Computed values

r²SCAN with HSE06 band edges predicts that ScPt₃/6H-SiC(0001̄) (remark: this method failed its lab check) has an Ec − EF at the interface of 0.83 eV and an EF − Ev at the interface of 2.08 eV.